DFT results

Crystal	Case	Functional	Remark	E_TS − E_IS, with the reactants adsorbed separately as the initial state [eV]
the reaction Mo(N(CH3)2)4* + H* → Mo(N(CH3)2)3* + HN(CH3)2* on Mo(321)	-	rev-vdW-DF2	this method missed its lab check; the barrier may be far too high, as the path may not begin at the reactant's lowest pose; only an estimate, as no saddle converged; further bonds break past the saddle	0.85
reaction Ru(Me-amd)2(CO)2* + O* → Ru(CH3NC(CH3)NCH2)(Me-amd)(CO)2* + OH* on Ru(10-11)	Me-amd: N,N'-dimethylacetamidinate	rev-vdW-DF2	this method missed its lab check; a lower path, on which other bonds change too, may exist	1.42
c-[CH(O)CH2CH2CHCHCH2CH2CH]* + O* → c-[CCH(O)CH2CH2CHCHCH2CH2]* + OH* on Ir(111)	-	rev-vdW-DF2	this method missed its lab check	1.06
the reaction TiCpCl2* + AlH(CH3)2Cl* → TiHCpCl2* + Al(CH3)2Cl* on Al-terminated Al3Ti(110)	-	rev-vdW-DF2	this method missed its lab check; a much lower path may exist	1.16
the reaction TaNBr2* + H* → TaNBr* + HBr* on N-terminated ε-TaN(10-11)	-	r2SCAN+rVV10//rev-vdW-DF2	the same calculation in rev-vdW-DF2 missed its lab check; only an estimate, as no saddle converged; the top lies below the separated reactants or products	2.47
reaction Ti(N(CH3)2)3(Cp)* + H* → Ti(N(CH3)2)2(Cp)* + HN(CH3)2* on Al-terminated γ-TiAl(110)	-	RPBE//rev-vdW-DF2	only an estimate, as no saddle converged	1.79
step H2O* + I* → HI* + OH* on the Si-terminated (112) facet of the tetragonal phase of MoSi2	-	RPBE//rev-vdW-DF2	-	0.52
Al(CH3)2* + ScCl3* → Al(CH3)2Cl* + ScCl2* on Al3Sc(111) (Al/Sc termination)	-	RPBE//rev-vdW-DF2	the saddle is only one stage's, and another may be higher; DFT didn't follow the whole path	1.14
the reaction Rh(cod)(Cp)* + O* → Rh(cod)* + cyclo[CH(O)CHCHCHCH]* on Rh(111) precovered with 7.6 O per nm²	1.57 nm² cell, cod: 1,5-cyclooctadiene	optB88-vdW//rev-vdW-DF2	the same calculation in rev-vdW-DF2 missed its lab check on clean surfaces' barriers; the layer rearranges into a higher form than its reference, and a lower one may exist; the barrier may be too high, as the path starts above the reactants' lowest state; the search may have missed a lower arrangement of the layer; the barrier may be too low, as DFT didn't follow the whole path; the path may rise further; only an estimate, as no saddle converged	1.89
conversion of adsorbed N2H4 and adsorbed chlorine into adsorbed NH2NH and adsorbed HCl on Cu(111)	-	rev-vdW-DF2	this method missed its lab check; a lower minimum lies just before the saddle; the top lies below the separated reactants or products	1.13
reaction Si2H6* + Cl* → SiH3SiH2* + HCl* on Sc/Si-terminated ScSi(010) (axes c < a < b)	-	rev-vdW-DF2	this method missed its lab check; the program warned about an electronic state; a reactant or product has no intact minimum	2.75
conversion of adsorbed NH2 and adsorbed oxygen into adsorbed NH and adsorbed OH on Co(0001)	-	r2SCAN+rVV10//rev-vdW-DF2	the same calculation in rev-vdW-DF2 missed its lab check	0.69
reaction Cu(Me-amd)* + H* → Cu* + HMe-amd* on Al-terminated θ-CuAl2(001)	HMe-amd: N,N'-dimethylacetamidine, Me-amd: N,N'-dimethylacetamidinate	optB88-vdW//rev-vdW-DF2	the same calculation in rev-vdW-DF2 missed its lab check; the surface itself rearranges; only an estimate, as no saddle converged	1.20
the reaction Ni(acac)* + H* → Ni* + Hacac* on Ni/Si-terminated NiSi(111)	Hacac: acetylacetone (enol), acac: acetylacetonate	rev-vdW-DF2	this method missed its lab check; the barrier may be far too high, as the path may not begin at the reactant's lowest pose	1.63
surface reaction Ta(CH3)3Cl2_ads + Si_ads → Ta(CH3)3Cl_ads + SiCl_ads on Si-terminated TaSi2(10-12)	-	RPBE//rev-vdW-DF2	a lower path, on which other bonds change too, may exist	1.40
reaction Ti(CH3CH(CH3)O)4(NH)* + H* → Ti(CH3CH(CH3)O)3(NH)* + CH3CH(CH3)OH* on N/Ti-terminated TiN(100)	-	optB88-vdW//rev-vdW-DF2	the same calculation in rev-vdW-DF2 missed its lab check; the saddle is only one stage's, and another may be higher; DFT didn't follow the whole path	0.95